{"compound": "hydroxylated α-cristobalite SiO2(101) (single silanols, 4.9 OH/nm²)", "system": "intact adsorbed Nb(OEt)5, coverage 0.61 per nm²", "method": "r²SCAN on r²SCAN+rVV10 geometries", "vacuum level with the adsorbate relative to that of the adsorbate-free surface [eV]": -0.29}
{"compound": "gaseous GaH(OH2)⁺", "system": "doublet, cation of: aquahydridogallium", "method": "ωB97X-D3(BJ)", "ZPE [eV]": 0.810, "lowest harmonic vibrational wavenumber [cm-1]": 291, "highest harmonic frequency ω_max [cm-1]": 3848}
{"compound": "gaseous InH(OH)", "system": "name: hydrido(hydroxo)indium", "method": "ωB97X-D3(BJ)", "ZPE [eV]": 0.475}
{"compound": "hydroxylated α-Al2O3(0001), with 15.3 bridging OH per nm²", "system": "C atom (in C4H12N2Zr; bonded to 3 H and N; one of 4 alike) of the adsorbed product of the step O-H* + O-Zr(NMe2)3* → (O)2Zr(NMe2)2* + HNMe2 (earlier: Zr(NMe2)4 binds at O-H and loses NMe2 as HNMe2), coverage 0.73 per nm²", "method": "r²SCAN ΔSCF on r²SCAN+rVV10 geometries", "remark": "its lab check passed, but had no case like this; the product may have lower forms", "C 1s core-level binding energy (CLBE, from the surface's pre-adsorption vacuum level, aligned to one measured peak) [eV]": 289.78}
{"compound": "the gas-phase dissociative ionization e⁻ + ClCO → CCl + O⁺ + 2 e⁻", "method": "PBE0-D3(BJ)//ωB97X-D3(BJ)", "remark": "not checked against measurements", "thermochemical threshold at 0 K [eV]": 21.12}
{"compound": "gas-phase ion-pair formation e⁻ + SnMeEt → SnEt⁺ + CH3⁻ + e⁻", "method": "CCSD(T)//ωB97X-D3(BJ)", "remark": "not checked against measurements", "thermochemical threshold at 0 K [eV]": 9.03}
{"compound": "InGaZnO4 in a low-density amorphous state at 5.24 g/cm³", "system": "O atom (bonded to 1 In, 1 Ga and 1 Zn; 3.59 Å from the defect) at interstitial H (charge -1; as a hydroxyl; nearest metals Ga at 2.5 Å, In at 2.6 Å, Zn at 2.8 Å, In at 3.0 Å and In at 3.1 Å)", "method": "r2SCAN", "remark": "such values missed their lab check; a learned potential made the glass; metals trap two of the electrons, and in HSE06 such forms are almost never as stable as charge +1", "¹⁷O QCC (C_Q) [MHz]": 5.03, "asymmetry parameter η of the electric field gradient tensor": 0.60}
{"compound": "the bcc Mo(110) / 9 atomic planes of O-terminated monoclinic MoO2(010) / bcc Mo(110) junction", "system": "listed from the bottom up, matched at 12:3:12 surface cells, strained by up to 2.8%, each crystal's close-packed rows turned from the last one's by 12° then 12°", "method": "LDA + Landauer transport", "remark": "the same calculation in r2SCAN missed its lab check on sharp joins of pure metals; an idealized interface; a layer is distorted or partly rebuilt; its magnetic state is unsure; a lower structure may exist", "area-normalized resistance [fΩ m²]": 3.57, "R̄ [%]": 81.5, "Landauer–Büttiker conductance per unit area [×10¹⁵ S/m²]": 0.2285}
{"compound": "Ge-O bond breaking by HF2⁻(aq) in GeO2 modeled as a GeF3-OGe(OH)3 cluster", "system": "3 further explicit waters, etchant at 1 mol/L, associative path", "method": "ωB97M-V/SMD//B3LYP-D4", "remark": "this method missed its lab check; no saddle was found, so a constrained structure stands in for it; in ωB97M-V/SMD it lies below a neighboring minimum, so is no barrier from that side", "relative Gibbs energy of TS1 (Ge-F bond forming and H transfer, 25 °C, separated reactants taken as zero) [kJ/mol]": 12.8}
{"compound": "amorphous HfO2 with 6.7 OH/nm²", "system": "reaction O-H* + MoCl5 → O-MoCl4* + HCl at a full inhibitor layer of ethanol (bound by EtOH + OH* → C2H5O* + H2O; 5.9 per nm²), less one molecule per cell,, 1.19 nm² cell", "method": "r²SCAN+rVV10", "remark": "not checked against measurements; one patch of a glass that a learned potential made; the separated products may be too high", "energy of the separated products relative to the separated reactants [eV]": 0.24}
{"compound": "InP", "space_group": "F-43m", "system": "Se on P's site at the intrinsic stacking fault on (111), charge +1, relative to its site in the bulk on the polar fault's lower-energy side", "method": "PBEsol on rescaled r²SCAN geometries (VASP)", "remark": "not checked against measurements; uncertain by about 0.005 eV from the potential step across the fault", "relative defect energy ΔE at a hexagonal (h) site 0.4 Å from the fault mid-plane towards the anion-polar face [eV]": 0.009, "E_seg (hexagonal stacking, 3.0 Å from the fault midplane toward the cation face) [eV]": -0.005}
{"compound": "AuAl2", "space_group": "Fm-3m", "system": "interstitial O, most stable site, O next to 2 Al, O taken from H2O with release of H2", "method": "r²SCAN+rVV10 on rescaled r²SCAN geometries", "remark": "not checked against measurements", "E_sol (no ZPE) [eV]": 0.58, "E_sol incl. r2SCAN ZPE [eV]": 0.35}